[ωB97M-V//ωB97X-D3(BJ)] gas-phase dissociative electron attachment e⁻ + Si(nPr)Cl → Si(nPr) + Cl⁻ (remark: not checked against measurements): thermodynamic threshold (T = 0 K) = 1.05 eV
[r2SCAN-D4//ωB97X-D3(BJ)] gas-phase dissociative electron attachment e⁻ + SnHEt3 → SnHEt2⁻ + C2H5 (remark: not checked against measurements): thermodynamic threshold (T = 0 K) = 0.82 eV
[CCSD(T)//ωB97X-D3(BJ)] the gas-phase dissociative ionization e⁻ + SiMe2I → SiMe2 + I⁺ + 2 e⁻ (remark: not checked against measurements): thermodynamic threshold (T = 0 K) = 12.50 eV
[CCSD(T)//ωB97X-D3(BJ)] gas-phase dissociative electron attachment e⁻ + In(allyl)Me → In(allyl) + CH3⁻ (remark: not checked against measurements; a structure keeps a stray imaginary mode): thermodynamic threshold (T = 0 K) = 0.74 eV
[B2GP-PLYP-D3(BJ)//ωB97X-D3(BJ)] the gas-phase dissociative ionization e⁻ + Ti(SiMe3)Cl3 → TiCl3⁺ + SiMe3 + 2 e⁻ (remark: not checked against measurements): thermodynamic threshold (T = 0 K) = 10.85 eV
[r2SCAN-D4//ωB97X-D3(BJ)] gas-phase dissociative electron attachment e⁻ + MoMeCl4 → MoMeCl3⁻ + Cl (remark: not checked against measurements): thermodynamic threshold (T = 0 K) = 0.19 eV
[ωB97M-V//ωB97X-D3(BJ)] gas-phase dissociative ionization e⁻ + SiH(NEt2) → SiH⁺ + NEt2 + 2 e⁻ (remark: not checked against measurements): thermodynamic threshold (T = 0 K) = 11.78 eV
[ωB97M-V//ωB97X-D3(BJ)] the gas-phase ion-pair formation e⁻ + HMe-amd → CH3NHCNCH3⁺ + CH3⁻ + e⁻, parent molecule: N,N'-dimethylacetamidine (remark: not checked against measurements): thermodynamic threshold (T = 0 K) = 9.42 eV
[CCSD(T)//ωB97X-D3(BJ)] gas-phase dissociative ionization e⁻ + TeMe(CF3) → TeMe + CF3⁺ + 2 e⁻ (remark: not checked against measurements): thermodynamic threshold (T = 0 K) = 11.27 eV
[PBE0-D3(BJ)//ωB97X-D3(BJ)] Se(NH2)⁻ formation by electron attachment to gas-phase SeBr(NH2) with loss of a neutral bromine atom (remark: not checked against measurements): thermodynamic threshold (T = 0 K) = 0.90 eV
[CCSD(T)//ωB97X-D3(BJ)] gas-phase ion-pair formation e⁻ + SiMe2(NCO) → SiMe(NCO)⁺ + CH3⁻ + e⁻ (remark: not checked against measurements): thermodynamic threshold (T = 0 K) = 10.68 eV
[CCSD(T)//ωB97X-D3(BJ)] the gas-phase dissociative ionization e⁻ + Mo(C4H6)(CO) → Mo(CO) + 1,3-C4H6⁺ + 2 e⁻, ligand: butadiene (remark: not checked against measurements; some of this molecule's thresholds have a large triples correction): thermodynamic threshold (T = 0 K) = 12.07 eV
[PBE0-D3(BJ)//ωB97X-D3(BJ)] dissociative electron attachment to gas-phase HfCl yielding Cl⁻ and Hf (remark: not checked against measurements; an atom's spin-orbit lowering may be too small): thermodynamic threshold (T = 0 K) = 1.52 eV
[r2SCAN-D4//ωB97X-D3(BJ)] gas-phase ion-pair formation e⁻ + Ir(MeCp)(cod) → Ir(MeCp)⁻ + cod⁺ + e⁻, cod: 1,5-cyclooctadiene (remark: not checked against measurements): thermodynamic threshold (T = 0 K) = 12.36 eV
[ωB97M-V//ωB97X-D3(BJ)] the gas-phase dissociative electron attachment e⁻ + Ni(N2) → Ni⁻ + N2 (remark: not checked against measurements; unsure, as CCSD(T) disagrees): thermodynamic threshold (T = 0 K) = -0.83 eV
[ωB97M-V//ωB97X-D3(BJ)] the gas-phase dissociative electron attachment e⁻ + Ni(C2Me2)(CO)3 → Ni(CO)3⁻ + MeC≡CMe, C2Me2: 2-butyne (remark: not checked against measurements): thermodynamic threshold (T = 0 K) = -0.36 eV
[CCSD(T)//ωB97X-D3(BJ)] gas-phase dissociative ionization e⁻ + Se(NHMe)2 → Se(NHMe)⁺ + NHMe + 2 e⁻ (remark: not checked against measurements): thermodynamic threshold (T = 0 K) = 10.12 eV
[ωB97M-V//ωB97X-D3(BJ)] the gas-phase dissociative ionization e⁻ + SbEt3 → SbEt2⁺ + C2H5 + 2 e⁻ (remark: not checked against measurements): thermodynamic threshold (T = 0 K) = 9.60 eV
[ωB97M-V//ωB97X-D3(BJ)] gas-phase dissociative electron attachment e⁻ + IrCp(CO)(PMe3) → IrCp(CO)⁻ + PMe3 (remark: not checked against measurements): thermodynamic threshold (T = 0 K) = 1.55 eV
[r2SCAN-D4//ωB97X-D3(BJ)] the gas-phase dissociative ionization e⁻ + InHBr2 → InHBr⁺ + Br + 2 e⁻ (remark: not checked against measurements): thermodynamic threshold (T = 0 K) = 10.74 eV
[r2SCAN-D4//ωB97X-D3(BJ)] gas-phase dissociative ionization e⁻ + Hf(MeCp)2Me(OMe) → Hf(MeCp)2(OMe)⁺ + CH3 + 2 e⁻ (remark: not checked against measurements): thermodynamic threshold (T = 0 K) = 7.93 eV
[r2SCAN-D4//ωB97X-D3(BJ)] gas-phase ion-pair formation e⁻ + SiH2(OEt)2 → SiH(OEt)2⁺ + H⁻ + e⁻ (remark: not checked against measurements): thermodynamic threshold (T = 0 K) = 9.43 eV
[B2GP-PLYP-D3(BJ)//ωB97X-D3(BJ)] the gas-phase dissociative electron attachment e⁻ + ScCl3(NH3) → ScCl2(NH3) + Cl⁻ (remark: not checked against measurements): thermodynamic threshold (T = 0 K) = 1.87 eV
[ωB97M-V//ωB97X-D3(BJ)] the gas-phase dissociative electron attachment e⁻ + IrHF2 → IrF2 + H⁻ (remark: not checked against measurements): thermodynamic threshold (T = 0 K) = 1.86 eV
[CCSD(T)//ωB97X-D3(BJ)] electron-induced dipolar dissociation of gaseous SiH2Cl into Cl⁻ and SiH2⁺ (remark: not checked against measurements): thermodynamic threshold (T = 0 K) = 9.21 eV
[B2GP-PLYP-D3(BJ)//ωB97X-D3(BJ)] gas-phase electron-impact dissociative ionization e + MnI3 → MnI2⁺ + I + 2e (remark: not checked against measurements; includes a large, rough spin-orbit shift): thermodynamic threshold (T = 0 K) = 10.27 eV
[CCSD(T)//ωB97X-D3(BJ)] gas-phase dissociative ionization e⁻ + AsH(vinyl) → As(vinyl) + H⁺ + 2 e⁻ (remark: not checked against measurements): thermodynamic threshold (T = 0 K) = 16.49 eV
[PBE0-D3(BJ)//ωB97X-D3(BJ)] gas-phase dissociative electron attachment e⁻ + GeMe2(NH2) → GeMe2⁻ + NH2 (remark: not checked against measurements): thermodynamic threshold (T = 0 K) = 1.99 eV
[B2GP-PLYP-D3(BJ)//ωB97X-D3(BJ)] the gas-phase ion-pair formation e⁻ + TeH → Te⁺ + H⁻ + e⁻ (remark: not checked against measurements): thermodynamic threshold (T = 0 K) = 11.02 eV
[PBE0-D3(BJ)//ωB97X-D3(BJ)] formation of the weakly bound complex SnH2⁺ plus free AsH3 and 2 outgoing electrons by electron impact on gas-phase SnH2(AsH3) (remark: not checked against measurements): thermodynamic threshold (T = 0 K) = 8.34 eV
[CCSD(T)//ωB97X-D3(BJ)] the gas-phase dissociative electron attachment e⁻ + nPrCOOH → nPr + HOCO⁻, parent molecule: butyric acid (remark: not checked against measurements): thermodynamic threshold (T = 0 K) = 2.52 eV
[B2GP-PLYP-D3(BJ)//ωB97X-D3(BJ)] dissociation of an isolated RuO2 molecule into RuO and O⁻ upon capture of a free electron (remark: not checked against measurements): thermodynamic threshold (T = 0 K) = 4.20 eV